First-principles data

With DFT-PBEsol, we obtain for a 2D sheet of SnPbGeTe₄ (in-plane strain: +1.6%, biaxial) a mean density of states in a window of roughly ±0.2 eV centred on EF of 0.515 states/eV per atom, a total energy per atom referenced to zero strain of 2.449 meV per atom and an avg. in-plane σ2D (tension > 0) of 1.192 N/m.
With DFT-PBE, we obtain for ordered Sn₀.₇₅Si₀.₂₅ (P3m1) (uniaxially strained by -2.25% along [0001]) a mean density of states in a window of roughly ±0.2 eV centred on EF of 0.085 states/eV per atom, a total energy per atom referenced to zero strain of 4.770 meV per atom and an axial stress under uniaxial loading (tensile positive) of -2.116 GPa.
With DFT (r2SCAN), we obtain for NiRu₂Si₆ (Immm) a mean density of states in a window of roughly ±0.2 eV centred on EF of 0.309 states/eV per atom.
With LAK, we obtain for In₃NPSb (P3m1) a mean density of states in a window of roughly ±0.2 eV centred on EF of 0.170 states/eV per atom.